Relaxed structures from a DFT study of the reaction O-SiHCl2* + NH3 → O-SiCl2(NH2)* + H2 (co-reactant's ligand exchange; following O-H* + SiHCl3 → O-SiHCl2* + HCl; the grafted Si is bonded to one O of the surface) on α-cristobalite SiO2(101) with 4.9 single silanols per nm²

They can include metastable forms, forms that only their symmetry keeps from distorting, and reference structures, such as a clean host or a free molecule. Many lattices were held, and may come from another functional. Learned potentials proposed many of the starting structures, and made any amorphous part.

A slab (2 Cl, 19 H, 1 N, 64 O and 33 Si atoms), relaxed in r2SCAN+rVV10 with the first 40 atoms held:
119
Lattice="12.8567 0 0 -2.0524 12.6918 0 0 0 27.5" pbc="T T F"
H 7.08 2.814 6
H 3.353 5.987 6
H -0.375 9.16 6
H 8.755 12.333 6
H 1.73 0.184 6.474
H 10.859 3.357 6.474
H 7.132 6.53 6.474
H 3.405 9.703 6.474
O 5.86 1.102 7.332
O 2.133 4.275 7.332
O 11.262 7.448 7.332
O 7.535 10.621 7.332
Si 6.589 2.542 7.355
Si 2.862 5.715 7.355
Si -0.866 8.888 7.355
Si 8.264 12.061 7.355
Si 2.254 0.294 7.843
O 9.266 0.518 7.774
Si 11.383 3.467 7.843
O 5.539 3.691 7.774
Si 7.656 6.64 7.843
O 1.812 6.864 7.774
Si 3.929 9.813 7.843
O 10.942 10.037 7.774
O 0 2.816 7.898
O 9.129 5.989 7.898
O 5.402 9.162 7.898
O 1.675 12.335 7.898
Si 5.232 0.017 8.345
O 2.383 1.84 8.29
Si 1.505 3.19 8.345
O 11.512 5.013 8.29
Si 10.634 6.363 8.345
O 7.785 8.186 8.29
Si 6.907 9.536 8.345
O 4.058 11.358 8.29
O 7.806 2.577 8.414
O 4.078 5.75 8.414
O 0.351 8.923 8.414
O 9.48 12.096 8.414
Si 1.644 8.066 8.848
Si 10.777 11.237 8.849
Si 9.109 1.721 8.852
O 10.41 2.678 8.865
Si 5.379 4.894 8.856
O 6.68 5.851 8.865
O 2.956 9.012 8.869
O -0.772 12.188 8.867
O 1.558 3.843 9.817
O 10.675 7.021 9.815
O 6.946 10.135 9.843
O 5.235 0.604 9.852
O 1.38 7.494 10.335
O 10.537 10.658 10.333
O 8.943 1.156 10.356
O 5.206 4.334 10.363
O 0.194 2.089 11.195
O 9.237 5.324 11.19
Si 4.652 0.37 11.341
Si 0.917 3.536 11.26
Si 10.022 6.738 11.256
O 5.492 8.529 11.339
Si 6.316 9.925 11.311
O 1.861 11.625 11.423
O -0.155 4.692 11.613
O 8.994 7.924 11.627
O 5.338 11.171 11.618
O 3.633 1.573 11.695
Si -1.747 10.815 11.839
Si 9.483 1.377 11.869
Si 5.704 4.532 11.894
O 3.39 6.981 11.94
Si 1.91 7.626 11.853
O -0.287 10.139 11.92
O 10.953 0.749 12.075
O 7.183 3.928 12.114
Si 12.509 1.072 12.343
O 9.589 2.942 12.251
O 5.801 6.099 12.301
O 2.068 9.16 12.342
O -1.592 12.37 12.252
O 5.86 0.438 12.418
O 2.076 3.577 12.385
Si 8.73 4.305 12.351
O 11.189 6.725 12.375
Si 4.885 7.423 12.352
O 7.487 9.92 12.43
Si 1.196 10.536 12.431
Si -0.375 5.828 12.747
Si 3.4 2.741 12.799
O 4.674 3.738 12.85
O 0.918 6.799 12.83
Si 8.816 9.053 12.775
O 10.083 10.054 12.831
Si 5.146 12.297 12.765
O 8.458 0.609 12.85
O -0.135 1.775 13.799
O 8.947 5.022 13.801
O 4.892 8.035 13.876
O 1.075 11.06 13.942
H 0.754 1.7 14.176
H 9.85 4.981 14.151
O -0.744 5.12 14.166
H 4.024 8.308 14.194
O 8.589 8.367 14.229
O 5.02 11.523 14.167
O 3.041 2.128 14.256
H -0.397 4.231 14.313
H 8.664 7.406 14.275
H 1.751 11.55 14.442
H 3.704 1.597 14.722
H 6.027 9.208 15.019
H 7.133 10.359 15.392
N 6.249 9.952 15.692
Cl 5.042 0 15.817
Si 4.767 11.285 15.75
H 3.888 10.199 16.214
H 6.418 9.515 16.595
Cl 5.842 12.391 17.118

A slab (2 Cl, 19 H, 1 N, 64 O and 33 Si atoms), relaxed in r2SCAN+rVV10 with the first 40 atoms held:
119
Lattice="12.8567 0 0 -2.0524 12.6918 0 0 0 27.5" pbc="T T F"
H 7.08 2.814 6
H 3.353 5.987 6
H -0.375 9.16 6
H 8.755 12.333 6
H 1.73 0.184 6.474
H 10.859 3.357 6.474
H 7.132 6.53 6.474
H 3.405 9.703 6.474
O 5.86 1.102 7.332
O 2.133 4.275 7.332
O 11.262 7.448 7.332
O 7.535 10.621 7.332
Si 6.589 2.542 7.355
Si 2.862 5.715 7.355
Si -0.866 8.888 7.355
Si 8.264 12.061 7.355
Si 2.254 0.294 7.843
O 9.266 0.518 7.774
Si 11.383 3.467 7.843
O 5.539 3.691 7.774
Si 7.656 6.64 7.843
O 1.812 6.864 7.774
Si 3.929 9.813 7.843
O 10.942 10.037 7.774
O 0 2.816 7.898
O 9.129 5.989 7.898
O 5.402 9.162 7.898
O 1.675 12.335 7.898
Si 5.232 0.017 8.345
O 2.383 1.84 8.29
Si 1.505 3.19 8.345
O 11.512 5.013 8.29
Si 10.634 6.363 8.345
O 7.785 8.186 8.29
Si 6.907 9.536 8.345
O 4.058 11.358 8.29
O 7.806 2.577 8.414
O 4.078 5.75 8.414
O 0.351 8.923 8.414
O 9.48 12.096 8.414
Si 9.111 1.724 8.846
Si 10.778 11.238 8.85
O 10.41 2.68 8.864
Si 5.377 4.892 8.859
O 6.68 5.848 8.864
Si 1.642 8.063 8.851
O 2.954 9.011 8.869
O -0.772 12.19 8.867
O 5.275 0.613 9.85
O 1.547 3.835 9.821
O 10.676 7.024 9.814
O 6.922 10.119 9.855
O 8.952 1.158 10.346
O 1.36 7.491 10.332
O 10.552 10.672 10.344
O 5.195 4.322 10.36
O 0.144 2.112 11.213
O 9.197 5.358 11.186
Si 10.008 6.757 11.25
Si 4.63 0.348 11.304
Si 0.895 3.547 11.261
Si 6.298 9.907 11.329
O 1.789 11.625 11.276
O 5.483 8.517 11.395
O 3.61 1.556 11.638
O -0.16 4.718 11.609
O 8.998 7.963 11.607
O 5.327 11.159 11.654
Si 1.913 7.617 11.847
Si 9.453 1.41 11.864
Si 5.674 4.524 11.899
O 3.379 6.959 11.898
Si 11.093 10.848 11.859
O -0.303 10.185 11.998
O 10.908 0.765 12.126
O 7.16 3.924 12.118
O 9.579 2.977 12.227
Si 8.701 4.328 12.341
O 5.762 6.079 12.316
O 2.052 9.167 12.303
O -1.623 12.404 12.27
Si 12.465 1.1 12.368
O 2.059 3.57 12.383
O 11.167 6.736 12.376
Si 4.846 7.415 12.413
O 7.475 9.927 12.448
Si 1.227 10.554 12.357
O 5.772 0.348 12.457
Si -0.387 5.85 12.746
O 8.367 0.687 12.809
Si 3.375 2.705 12.758
O 4.651 3.692 12.841
O 0.901 6.824 12.834
Si 8.813 9.072 12.771
O 10.067 10.084 12.844
Si 5.12 12.301 12.777
O -0.163 1.802 13.824
O 8.923 5.043 13.794
O 1.382 11.254 13.82
O 4.679 7.958 13.909
H 9.83 5.008 14.135
H 0.745 1.762 14.163
O 3.008 2.009 14.187
O -0.76 5.133 14.162
H 8.651 7.374 14.218
O 8.62 8.341 14.214
O 5.058 11.613 14.245
H -0.431 4.234 14.295
H 3.434 1.168 14.388
H 5.284 8.55 14.421
H 1.73 10.701 14.527
H 2.862 9.092 15.293
H 7.135 9.178 15.269
Si 5.937 11.19 15.53
Cl 7.704 12.199 15.513
N 6.219 9.505 15.582
H 2.589 9.423 15.907
H 5.986 9.055 16.459
Cl 4.851 11.693 17.178

A slab (2 Cl, 19 H, 1 N, 64 O and 33 Si atoms), relaxed in r2SCAN+rVV10 with the first 40 atoms held:
119
Lattice="12.8567 0 0 -2.0524 12.6918 0 0 0 27.5" pbc="T T F"
H 7.08 2.814 6
H 3.353 5.987 6
H -0.375 9.16 6
H 8.755 12.333 6
H 1.73 0.184 6.474
H 10.859 3.357 6.474
H 7.132 6.53 6.474
H 3.405 9.703 6.474
O 5.86 1.102 7.332
O 2.133 4.275 7.332
O 11.262 7.448 7.332
O 7.535 10.621 7.332
Si 6.589 2.542 7.355
Si 2.862 5.715 7.355
Si -0.866 8.888 7.355
Si 8.264 12.061 7.355
Si 2.254 0.294 7.843
O 9.266 0.518 7.774
Si 11.383 3.467 7.843
O 5.539 3.691 7.774
Si 7.656 6.64 7.843
O 1.812 6.864 7.774
Si 3.929 9.813 7.843
O 10.942 10.037 7.774
O 0 2.816 7.898
O 9.129 5.989 7.898
O 5.402 9.162 7.898
O 1.675 12.335 7.898
Si 5.232 0.017 8.345
O 2.383 1.84 8.29
Si 1.505 3.19 8.345
O 11.512 5.013 8.29
Si 10.634 6.363 8.345
O 7.785 8.186 8.29
Si 6.907 9.536 8.345
O 4.058 11.358 8.29
O 7.806 2.577 8.414
O 4.078 5.75 8.414
O 0.351 8.923 8.414
O 9.48 12.096 8.414
Si 10.776 11.237 8.848
Si 9.109 1.721 8.851
O 10.41 2.677 8.864
Si 5.379 4.893 8.853
O 6.679 5.851 8.865
Si 1.646 8.066 8.852
O 2.957 9.014 8.869
O -0.772 12.188 8.868
O 5.239 0.613 9.85
O 1.553 3.842 9.818
O 10.673 7.022 9.816
O 6.941 10.137 9.843
O 1.403 7.501 10.345
O 10.525 10.658 10.33
O 8.946 1.156 10.356
O 5.2 4.315 10.353
O 0.172 2.109 11.208
O 9.222 5.334 11.19
Si 4.638 0.376 11.33
Si 0.908 3.55 11.261
Si 10.012 6.746 11.255
O 5.478 8.536 11.335
Si 6.306 9.928 11.309
O 1.837 11.636 11.386
O -0.152 4.719 11.607
O 8.987 7.937 11.622
O 5.332 11.178 11.615
O 3.625 1.584 11.684
Si 11.093 10.824 11.836
Si 9.475 1.387 11.871
Si 5.698 4.527 11.881
Si 1.911 7.652 11.872
O -0.305 10.148 11.918
O 3.388 7.006 12
O 10.94 0.756 12.103
O 7.176 3.92 12.11
O 9.586 2.952 12.249
O -1.603 12.381 12.237
Si 8.719 4.311 12.348
O 5.803 6.097 12.258
O 2.055 9.192 12.343
O 5.835 0.426 12.424
Si 12.499 1.081 12.351
O 2.068 3.587 12.385
O 11.174 6.733 12.378
Si 4.9 7.427 12.364
O 7.474 9.925 12.432
Si 1.178 10.561 12.414
Si -0.381 5.848 12.746
O 8.436 0.626 12.847
Si 3.391 2.748 12.791
O 4.666 3.743 12.845
O 0.902 6.83 12.836
Si 8.806 9.062 12.773
O 10.065 10.072 12.832
Si 5.133 12.302 12.761
O -0.129 1.768 13.813
O 8.931 5.028 13.799
O 5.011 8.013 13.885
O 1.042 11.138 13.907
H 9.837 5 14.144
H 0.768 1.7 14.174
O 3.027 2.128 14.245
O -0.749 5.13 14.162
O 8.589 8.375 14.229
O 5.029 11.536 14.171
H -0.394 4.244 14.308
H 8.628 7.411 14.266
H 4.193 8.258 14.338
H 1.753 11.543 14.428
H 3.678 1.569 14.696
H 6.082 9.222 14.989
H 7.103 10.427 15.418
N 6.238 9.961 15.688
Si 4.719 11.253 15.735
Cl 5.09 0.052 15.825
Cl 3.445 9.658 16.173
H 6.408 9.502 16.579
H 5.384 11.94 16.851

A slab (2 Cl, 19 H, 1 N, 64 O and 33 Si atoms), relaxed in r2SCAN+rVV10 with the first 40 atoms held:
119
Lattice="12.8567 0 0 -2.0524 12.6918 0 0 0 27.5" pbc="T T F"
H 7.08 2.814 6
H 3.353 5.987 6
H -0.375 9.16 6
H 8.755 12.333 6
H 1.73 0.184 6.474
H 10.859 3.357 6.474
H 7.132 6.53 6.474
H 3.405 9.703 6.474
O 5.86 1.102 7.332
O 2.133 4.275 7.332
O 11.262 7.448 7.332
O 7.535 10.621 7.332
Si 6.589 2.542 7.355
Si 2.862 5.715 7.355
Si -0.866 8.888 7.355
Si 8.264 12.061 7.355
Si 2.254 0.294 7.843
O 9.266 0.518 7.774
Si 11.383 3.467 7.843
O 5.539 3.691 7.774
Si 7.656 6.64 7.843
O 1.812 6.864 7.774
Si 3.929 9.813 7.843
O 10.942 10.037 7.774
O 0 2.816 7.898
O 9.129 5.989 7.898
O 5.402 9.162 7.898
O 1.675 12.335 7.898
Si 5.232 0.017 8.345
O 2.383 1.84 8.29
Si 1.505 3.19 8.345
O 11.512 5.013 8.29
Si 10.634 6.363 8.345
O 7.785 8.186 8.29
Si 6.907 9.536 8.345
O 4.058 11.358 8.29
O 7.806 2.577 8.414
O 4.078 5.75 8.414
O 0.351 8.923 8.414
O 9.48 12.096 8.414
Si 9.109 1.722 8.846
Si 10.781 11.239 8.849
O 10.408 2.679 8.865
Si 5.376 4.89 8.854
O 6.678 5.848 8.865
Si 1.649 8.066 8.853
O 2.956 9.018 8.867
O -0.773 12.194 8.866
O 5.265 0.647 9.83
O 1.538 3.844 9.818
O 10.633 7.015 9.824
O 6.923 10.148 9.839
O 8.952 1.13 10.342
O 5.18 4.289 10.34
O 10.578 10.663 10.343
O 1.432 7.504 10.352
O 0.087 2.189 11.234
Si 4.613 0.406 11.283
Si 0.875 3.605 11.263
O 9.173 5.399 11.277
Si 9.985 6.798 11.284
Si 6.28 9.95 11.303
O 1.788 11.677 11.279
O 5.479 8.548 11.359
O 3.588 1.611 11.607
O -0.144 4.808 11.599
O 8.99 8.022 11.644
O 5.292 11.195 11.604
Si 9.452 1.4 11.856
Si 5.677 4.502 11.869
Si 1.939 7.684 11.88
Si -1.744 10.886 11.856
O -0.285 10.236 12.048
O 7.148 3.873 12.087
O 3.405 7.038 12.053
O 10.905 0.758 12.158
O 9.573 2.969 12.186
O 5.805 6.073 12.208
O -1.604 12.457 12.21
O 2.086 9.241 12.297
O 5.785 0.452 12.402
Si 12.463 1.132 12.368
O 2.039 3.611 12.387
Si 8.676 4.306 12.372
O 11.167 6.799 12.386
Si 4.936 7.42 12.401
O 7.464 10.012 12.415
Si 1.248 10.621 12.392
Si 3.354 2.74 12.748
Si 5.081 12.327 12.741
O 8.396 0.65 12.831
O 4.63 3.73 12.836
Si -0.382 5.925 12.753
O 0.898 6.909 12.846
Si 8.8 9.154 12.788
O 10.058 10.166 12.849
O -0.159 1.778 13.846
O 1.41 11.32 13.846
O 8.816 4.896 13.872
O 5.184 7.911 13.919
H 0.759 1.774 14.158
O 2.983 2.018 14.162
H 9.706 5.088 14.197
O -0.736 5.205 14.167
O 4.926 11.623 14.175
H 3.385 1.158 14.341
H -0.359 4.335 14.339
O 8.635 8.563 14.284
H 7.648 11.383 14.324
H 4.509 8.389 14.43
H 7.858 8.02 14.461
H 1.992 10.889 14.498
H 9.331 0.072 15.128
N 7.286 11.749 15.207
Si 5.446 10.947 15.559
H 6.165 9.675 15.682
Cl 3.502 9.852 15.82
H 7.943 11.489 15.939
Cl 5.268 12.117 17.24

A slab (2 Cl, 19 H, 1 N, 64 O and 33 Si atoms), relaxed in r2SCAN+rVV10 with the first 40 atoms held:
119
Lattice="12.8567 0 0 -2.0524 12.6918 0 0 0 27.5" pbc="T T F"
H 7.08 2.814 6
H 3.353 5.987 6
H -0.375 9.16 6
H 8.755 12.333 6
H 1.73 0.184 6.474
H 10.859 3.357 6.474
H 7.132 6.53 6.474
H 3.405 9.703 6.474
O 5.86 1.102 7.332
O 2.133 4.275 7.332
O 11.262 7.448 7.332
O 7.535 10.621 7.332
Si 6.589 2.542 7.355
Si 2.862 5.715 7.355
Si -0.866 8.888 7.355
Si 8.264 12.061 7.355
Si 2.254 0.294 7.843
O 9.266 0.518 7.774
Si 11.383 3.467 7.843
O 5.539 3.691 7.774
Si 7.656 6.64 7.843
O 1.812 6.864 7.774
Si 3.929 9.813 7.843
O 10.942 10.037 7.774
O 0 2.816 7.898
O 9.129 5.989 7.898
O 5.402 9.162 7.898
O 1.675 12.335 7.898
Si 5.232 0.017 8.345
O 2.383 1.84 8.29
Si 1.505 3.19 8.345
O 11.512 5.013 8.29
Si 10.634 6.363 8.345
O 7.785 8.186 8.29
Si 6.907 9.536 8.345
O 4.058 11.358 8.29
O 7.806 2.577 8.414
O 4.078 5.75 8.414
O 0.351 8.923 8.414
O 9.48 12.096 8.414
Si 9.109 1.722 8.85
O 10.41 2.677 8.863
Si 5.379 4.892 8.851
O 6.679 5.85 8.865
Si 1.651 8.064 8.854
O 2.952 9.023 8.868
Si 10.774 11.238 8.851
O -0.771 12.185 8.869
O 5.247 0.624 9.84
O 1.549 3.822 9.83
O 10.68 7.017 9.816
O 6.899 10.173 9.829
O 8.936 1.155 10.349
O 5.193 4.308 10.346
O 10.509 10.679 10.342
O 1.47 7.478 10.351
O 0.166 2.093 11.232
O 9.224 5.327 11.188
Si 4.617 0.417 11.307
Si 0.899 3.538 11.274
Si 10.007 6.742 11.251
O 5.452 8.551 11.302
Si 6.26 9.957 11.294
O 1.753 11.705 11.357
O 3.608 1.639 11.624
O -0.152 4.717 11.614
O 8.979 7.938 11.591
O 5.269 11.176 11.658
Si 9.448 1.374 11.872
Si 5.704 4.535 11.867
Si 1.936 7.659 11.892
O -0.336 10.164 11.939
Si 11.048 10.818 11.86
O 10.915 0.739 12.09
O 7.174 3.913 12.093
O 3.414 7.063 12.146
O 9.579 2.941 12.249
O 5.821 6.106 12.217
Si 8.716 4.301 12.345
O 2.034 9.223 12.296
O -1.64 12.367 12.308
O 5.787 0.462 12.418
Si 12.461 1.077 12.372
O 2.047 3.573 12.416
O 11.167 6.737 12.378
Si 4.957 7.458 12.393
O 7.455 9.95 12.384
Si 1.165 10.578 12.359
Si -0.383 5.856 12.747
Si 8.746 9.051 12.746
O 8.403 0.613 12.823
Si 3.402 2.765 12.774
O 4.661 3.774 12.843
O 0.893 6.85 12.829
O 10.039 10.023 12.845
Si 5.078 12.321 12.794
O -0.197 1.787 13.828
O 8.919 5.03 13.791
O 5.157 8.055 13.901
O 1.266 11.063 13.909
O 8.374 8.306 14.147
H 0.68 1.716 14.226
O 3.11 2.054 14.21
H 9.799 4.939 14.186
O -0.734 5.147 14.17
H 6.081 8.161 14.176
O 4.851 11.604 14.212
H 1.129 11.981 14.166
H -0.411 4.247 14.303
H 8.681 7.396 14.254
H 3.842 1.817 14.795
H 2.658 10.237 15.047
H 4.078 9.401 15.166
N 3.491 10.101 15.629
Si 4.485 11.866 15.794
Cl 7.527 1.079 15.956
Cl 2.597 12.689 16.325
H 3.187 9.732 16.525
H 5.267 11.233 16.869

A slab (2 Cl, 19 H, 1 N, 64 O and 33 Si atoms), relaxed in r2SCAN+rVV10 with the first 40 atoms held:
119
Lattice="12.8567 0 0 -2.0524 12.6918 0 0 0 27.5" pbc="T T F"
H 7.08 2.814 6
H 3.353 5.987 6
H -0.375 9.16 6
H 8.755 12.333 6
H 1.73 0.184 6.474
H 10.859 3.357 6.474
H 7.132 6.53 6.474
H 3.405 9.703 6.474
O 5.86 1.102 7.332
O 2.133 4.275 7.332
O 11.262 7.448 7.332
O 7.535 10.621 7.332
Si 6.589 2.542 7.355
Si 2.862 5.715 7.355
Si -0.866 8.888 7.355
Si 8.264 12.061 7.355
Si 2.254 0.294 7.843
O 9.266 0.518 7.774
Si 11.383 3.467 7.843
O 5.539 3.691 7.774
Si 7.656 6.64 7.843
O 1.812 6.864 7.774
Si 3.929 9.813 7.843
O 10.942 10.037 7.774
O 0 2.816 7.898
O 9.129 5.989 7.898
O 5.402 9.162 7.898
O 1.675 12.335 7.898
Si 5.232 0.017 8.345
O 2.383 1.84 8.29
Si 1.505 3.19 8.345
O 11.512 5.013 8.29
Si 10.634 6.363 8.345
O 7.785 8.186 8.29
Si 6.907 9.536 8.345
O 4.058 11.358 8.29
O 7.806 2.577 8.414
O 4.078 5.75 8.414
O 0.351 8.923 8.414
O 9.48 12.096 8.414
Si 9.109 1.72 8.849
Si 5.376 4.889 8.846
Si 10.777 11.238 8.85
O 10.408 2.679 8.865
O 6.678 5.846 8.868
Si 1.653 8.066 8.857
O 2.954 9.024 8.867
O -0.772 12.189 8.868
O 5.265 0.649 9.833
O 1.547 3.846 9.818
O 10.642 7.009 9.825
O 6.911 10.176 9.823
O 8.946 1.141 10.349
O 5.173 4.254 10.318
O 10.543 10.669 10.342
O 1.479 7.5 10.363
O 0.132 2.166 11.233
Si 4.625 0.424 11.294
Si 0.891 3.596 11.264
O 9.193 5.408 11.306
Si 10.004 6.811 11.293
Si 6.295 9.983 11.299
O 1.789 11.702 11.294
O 5.473 8.594 11.358
O 3.614 1.637 11.631
O -0.139 4.789 11.604
O 9.013 8.033 11.643
O 5.299 11.219 11.62
Si 5.692 4.504 11.828
Si -1.757 10.865 11.849
Si 9.464 1.398 11.863
Si 1.98 7.686 11.896
O -0.291 10.204 11.964
O 10.923 0.762 12.121
O 7.154 3.861 12.068
O 5.832 6.076 12.125
O 3.454 7.074 12.118
O 9.589 2.971 12.195
O -1.599 12.43 12.226
O 2.075 9.25 12.31
O 5.793 0.466 12.419
Si 12.477 1.114 12.362
O 2.056 3.627 12.389
Si 8.68 4.296 12.365
O 11.197 6.804 12.384
Si 5.009 7.445 12.404
O 7.497 10.044 12.37
Si 1.219 10.618 12.354
Si -0.358 5.919 12.75
O 8.4 0.672 12.844
Si 3.377 2.775 12.76
O 4.653 3.775 12.845
O 0.932 6.892 12.846
Si 8.791 9.165 12.791
Si 5.099 12.349 12.75
O 10.096 10.118 12.869
O -0.152 1.786 13.832
O 1.333 11.34 13.809
O 8.768 4.867 13.888
O 5.355 7.932 13.903
H 0.755 1.747 14.17
O 3.033 2.101 14.202
H 9.643 5.131 14.205
O -0.709 5.204 14.17
O 8.527 8.509 14.247
O 4.945 11.625 14.193
H -0.404 4.297 14.293
H 7.591 8.319 14.404
H 3.547 1.331 14.475
H 5.566 7.153 14.523
H 1.496 10.779 14.575
H 7.009 5.515 14.993
H 5.463 5 15.062
N 6.076 5.769 15.318
Si 4.454 11.53 15.709
Cl 3.288 9.876 15.988
Cl 5.385 0.488 16.183
H 6.104 5.803 16.331
H 5.582 11.452 16.638

A slab (2 Cl, 16 H, 64 O and 33 Si atoms), relaxed in r2SCAN+rVV10 with the first 40 atoms held:
115
Lattice="12.8567 0 0 -2.0524 12.6918 0 0 0 27.5" pbc="T T F"
H 7.08 2.814 6
H 3.353 5.987 6
H -0.375 9.16 6
H 8.755 12.333 6
H 1.73 0.184 6.474
H 10.859 3.357 6.474
H 7.132 6.53 6.474
H 3.405 9.703 6.474
O 5.86 1.102 7.332
O 2.133 4.275 7.332
O 11.262 7.448 7.332
O 7.535 10.621 7.332
Si 6.589 2.542 7.355
Si 2.862 5.715 7.355
Si -0.866 8.888 7.355
Si 8.264 12.061 7.355
Si 2.254 0.294 7.843
O 9.266 0.518 7.774
Si 11.383 3.467 7.843
O 5.539 3.691 7.774
Si 7.656 6.64 7.843
O 1.812 6.864 7.774
Si 3.929 9.813 7.843
O 10.942 10.037 7.774
O 0 2.816 7.898
O 9.129 5.989 7.898
O 5.402 9.162 7.898
O 1.675 12.335 7.898
Si 5.232 0.017 8.345
O 2.383 1.84 8.29
Si 1.505 3.19 8.345
O 11.512 5.013 8.29
Si 10.634 6.363 8.345
O 7.785 8.186 8.29
Si 6.907 9.536 8.345
O 4.058 11.358 8.29
O 7.806 2.577 8.414
O 4.078 5.75 8.414
O 0.351 8.923 8.414
O 9.48 12.096 8.414
Si 9.108 1.722 8.85
O 10.41 2.677 8.866
Si 5.378 4.891 8.854
O 6.68 5.848 8.866
Si 1.651 8.066 8.857
O 2.955 9.021 8.867
Si 10.776 11.238 8.852
O -0.773 12.189 8.868
O 5.259 0.638 9.834
O 1.532 3.833 9.824
O 10.665 7.012 9.82
O 6.916 10.167 9.831
O 5.187 4.299 10.346
O 10.539 10.669 10.345
O 8.933 1.155 10.353
O 1.456 7.515 10.366
O 0.104 2.145 11.236
O 9.176 5.357 11.207
Si 4.587 0.397 11.276
Si 0.868 3.575 11.266
Si 9.978 6.764 11.252
O 5.449 8.538 11.285
Si 6.255 9.943 11.283
O 1.735 11.68 11.261
O 3.575 1.614 11.596
O -0.166 4.77 11.601
O 8.964 7.975 11.583
O 5.263 11.178 11.607
Si 9.418 1.394 11.881
Si 5.66 4.52 11.881
Si 1.918 7.7 11.91
Si 11.044 10.852 11.871
O -0.342 10.214 12.035
O 10.879 0.769 12.147
O 7.136 3.918 12.134
O 3.39 7.09 12.148
O 9.538 2.961 12.246
O 5.77 6.09 12.229
O 2.022 9.258 12.34
O -1.67 12.412 12.271
O 5.744 0.419 12.41
Si 12.435 1.116 12.382
O 2.027 3.604 12.395
Si 8.678 4.323 12.359
O 11.131 6.76 12.388
Si 4.937 7.465 12.398
O 7.425 9.961 12.4
Si 1.178 10.634 12.372
Si 3.346 2.733 12.748
Si -0.405 5.895 12.745
Si 8.735 9.079 12.748
Si 5.053 12.308 12.743
O 8.35 0.637 12.831
O 4.616 3.731 12.835
O 0.863 6.894 12.838
O 10.011 10.071 12.844
O -0.182 1.807 13.839
O 8.907 5.027 13.814
O 1.318 11.386 13.81
O 5.152 8.08 13.885
H 0.728 1.771 14.17
O 2.996 1.995 14.158
H 9.812 4.972 14.157
O -0.761 5.172 14.161
H 6.068 8.135 14.193
O 8.389 8.336 14.155
O 4.869 11.583 14.171
H 3.353 1.107 14.286
H -0.395 4.292 14.313
H 8.706 7.43 14.267
H 1.769 10.92 14.527
Si 5.017 11.058 15.674
H 6.111 10.099 15.83
Cl 3.258 10.151 16.211
Cl 5.32 12.634 16.919

A slab (2 Cl, 17 H, 1 N, 64 O and 33 Si atoms), relaxed in r2SCAN+rVV10 with the first 40 atoms held:
117
Lattice="12.8567 0 0 -2.0524 12.6918 0 0 0 27.5" pbc="T T F"
H 7.08 2.814 6
H 3.353 5.987 6
H -0.375 9.16 6
H 8.755 12.333 6
H 1.73 0.184 6.474
H 10.859 3.357 6.474
H 7.132 6.53 6.474
H 3.405 9.703 6.474
O 5.86 1.102 7.332
O 2.133 4.275 7.332
O 11.262 7.448 7.332
O 7.535 10.621 7.332
Si 6.589 2.542 7.355
Si 2.862 5.715 7.355
Si -0.866 8.888 7.355
Si 8.264 12.061 7.355
Si 2.254 0.294 7.843
O 9.266 0.518 7.774
Si 11.383 3.467 7.843
O 5.539 3.691 7.774
Si 7.656 6.64 7.843
O 1.812 6.864 7.774
Si 3.929 9.813 7.843
O 10.942 10.037 7.774
O 0 2.816 7.898
O 9.129 5.989 7.898
O 5.402 9.162 7.898
O 1.675 12.335 7.898
Si 5.232 0.017 8.345
O 2.383 1.84 8.29
Si 1.505 3.19 8.345
O 11.512 5.013 8.29
Si 10.634 6.363 8.345
O 7.785 8.186 8.29
Si 6.907 9.536 8.345
O 4.058 11.358 8.29
O 7.806 2.577 8.414
O 4.078 5.75 8.414
O 0.351 8.923 8.414
O 9.48 12.096 8.414
Si 9.108 1.722 8.849
O 10.409 2.677 8.864
Si 5.378 4.892 8.854
O 6.68 5.849 8.866
Si 1.649 8.066 8.853
O 2.956 9.017 8.868
Si 10.777 11.238 8.853
O -0.773 12.19 8.867
O 5.262 0.635 9.836
O 1.541 3.834 9.823
O 10.668 7.014 9.819
O 6.915 10.158 9.835
O 10.543 10.669 10.346
O 8.934 1.153 10.35
O 5.187 4.313 10.353
O 1.435 7.501 10.353
O 0.12 2.135 11.227
O 9.181 5.357 11.205
Si 4.597 0.382 11.282
Si 0.88 3.566 11.265
Si 9.986 6.763 11.253
O 5.469 8.529 11.312
Si 6.271 9.938 11.295
O 1.753 11.663 11.261
O 3.582 1.596 11.607
O -0.158 4.757 11.601
O 8.975 7.972 11.593
O 5.275 11.167 11.624
Si 9.429 1.394 11.874
Si 5.665 4.516 11.889
Si 1.912 7.683 11.89
Si 11.059 10.847 11.871
O -0.328 10.206 12.023
O 10.89 0.767 12.132
O 7.144 3.917 12.127
O 3.384 7.058 12.097
O 9.55 2.961 12.24
O 5.771 6.083 12.27
O 2.036 9.237 12.32
O -1.656 12.408 12.272
O 5.756 0.41 12.415
Si 12.445 1.11 12.374
O 2.04 3.595 12.393
Si 8.686 4.321 12.355
O 11.142 6.75 12.385
Si 4.918 7.448 12.392
O 7.441 9.955 12.408
Si 1.192 10.621 12.38
Si -0.399 5.881 12.744
O 8.361 0.643 12.826
Si 3.354 2.72 12.754
O 4.626 3.717 12.84
O 0.872 6.88 12.838
Si 8.753 9.077 12.762
O 10.029 10.069 12.847
Si 5.07 12.308 12.752
O -0.177 1.811 13.829
O 8.91 5.024 13.811
O 1.345 11.32 13.831
O 5.028 8.07 13.896
H 0.728 1.761 14.171
O 3.001 1.997 14.171
H 9.812 4.973 14.159
O -0.752 5.155 14.159
O 8.423 8.333 14.169
O 4.932 11.594 14.189
H 3.38 1.123 14.332
H -0.408 4.263 14.296
H 8.707 7.415 14.262
H 5.916 8.212 14.253
H 1.933 10.846 14.475
H 3.458 9.17 14.956
N 3.182 10.003 15.478
Si 4.464 11.126 15.641
H 2.731 9.72 16.341
Cl 6.096 10.363 16.588
Cl 5.799 0.005 16.714
